DFT (r2SCAN) gives an O atom (of a hydroxyl; neighbours Ga at 1.88 Å (which has 4 O), In at 2.15 Å (5 O); H at 0.966 Å; 0.97 Å from the defect) at interstitial H (charge +1; as a hydroxyl; nearest metals Ga at 2.4 Å, In at 2.6 Å, Zn at 3.2 Å, Zn at 3.4 Å and Ga at 3.8 Å) in amorphous InGaZnO4 of low density (5.24 g/cm³) (remark: not checked against measurements; a learned potential made the glass; the structure isn't a minimum in HSE06; without the cell's charged background, about 0.2 eV higher per unit of positive charge; with the core hole its sign may differ) an O 1s binding energy shift in the initial-state approximation, relative to the O mean in the pristine film of 1.07 eV and an initial-state O 1s core-level binding energy shift relative to the same atom in the defect-free structure of 1.29 eV.